Calculated properties

KNaPdTe2 [Pmmn]
functional: r2SCAN
calculated energy band gap: 0.4 eV

Ag6V2O7 [P1]
functional: HSE06
calculated energy band gap: 1.2 eV

Sr2CrWO6 [I4/m]
functional: r2SCAN+U
net magnetization: 0.0 μ_B/atom

Bi2CuO4 [C2/c]
functional: r2SCAN
D_calc: 8.38 g cm⁻³
ΔE vs. competing phases: 40 meV/atom
cohesive energy: 3.95 eV atom⁻¹
experiment: Bi2CuO4 (kusachiite, P4/ncc): density 8.64 g/cm³ (X-ray density)